Simulation summary

HSE06 predicts that Vac_O in a-O-Sn (33.3 at.% Sn, balance O) (mean of the individual site values) (remark: this method failed its lab check; a learned potential made the glass; only 1 of 6 sites gave a value) has a (+/2+) defect level above the top of the valence band of 2.71 eV, a (+/2+) defect level below the bottom of the conduction band of -0.29 eV, a (0/+) defect level above the top of the valence band of 2.27 eV, a (0/+) defect level below the bottom of the conduction band of 0.15 eV, a (−/0) defect level above the top of the valence band of 3.11 eV and a (−/0) defect level below the bottom of the conduction band of -0.82 eV.
r2SCAN gives Co0.35Fe0.3Si0.12P0.23 metallic glass (remark: a learned potential made the glass; this method failed its lab check) a vibrational thermal conductivity κ_vib (300 K) of 0.78 W/(m K).
r2SCAN+rVV10 predicts that amorphous In78Zn22 oxide (remark: a learned potential made the glass) has a ρ of 6.697 g/cm^3, a Young's modulus of elasticity of 110.025 GPa, a mean coordination of the cations of 5.317, a mean bond length ⟨d⟩ of 2.132 Å and a formation energy per atom (E_form) of -1.740 eV atom⁻¹.
r2SCAN+rVV10 gives amorphous Hf-Al-O (cation ratio Hf:Al = 57:43) (remark: a learned potential made the glass) a ρ of 7.38 g/cm^3.
r2SCAN+rVV10 predicts that amorphous hafnium aluminum oxynitride (Al/(Hf+Al) = 0.33, N/(N+O) = 0.14) (remark: a learned potential made the glass) has an optical dielectric constant of 4.33 and a static dielectric constant of 16.7.
r2SCAN+rVV10 predicts that a-Al0.58Sr0.22Hf0.2O1.49 (remark: a learned potential made the glass) has a ρ of 4.81 g/cm^3.
r2SCAN with HSE06's shift predicts that amorphous germanium-antimony-tellurium-selenium (35 at.% Ge, 14 at.% Sb, 22 at.% Te and 29 at.% Se) (remark: a learned potential made the glass; this method failed a lab check: Tauc gap, between like materials) has a theoretical E_Tauc of 0.639 eV.
r2SCAN predicts that a-As0.28Sb0.32S0.4 (remark: a learned potential made the glass) has a static dielectric constant of 18.957.
HSE06 predicts that O_i in a-O-Sr-Ti (20 at.% Sr and 20 at.% Ti, balance O) (mean of the individual site values) (remark: this method failed its lab check; a learned potential made the glass) has a (0/+) defect level above the top of the valence band of 1.35 eV, a (0/+) defect level below the bottom of the conduction band of 3.46 eV, a (−/0) defect level above the top of the valence band of 2.51 eV, a (−/0) defect level below the bottom of the conduction band of 2.30 eV, a (2−/−) defect level above the top of the valence band of 1.51 eV and a (2−/−) defect level below the bottom of the conduction band of 3.29 eV.
r2SCAN predicts that Cl_i in a-O-W (25 at.% W, balance O) (mean of the individual site values) (remark: the same calculation in HSE06 failed its lab check; a learned potential made the glass) has a (0/+) defect level above the top of the valence band of 1.71 eV, a (−/0) defect level above the top of the valence band of 0.62 eV and a (−/+) defect level above the top of the valence band of 1.17 eV.
r2SCAN gives amorphous Hf94Y6 oxide (remark: a learned potential made the glass) a static dielectric constant of 18.192.
r2SCAN predicts that Al_Si in a-O-Hf-Si (16.7 at.% Hf and 16.7 at.% Si, balance O) (mean of the individual site values) (remark: the same calculation in HSE06 failed its lab check; a learned potential made the glass) has a (−/0) defect level above the top of the valence band of 0.52 eV.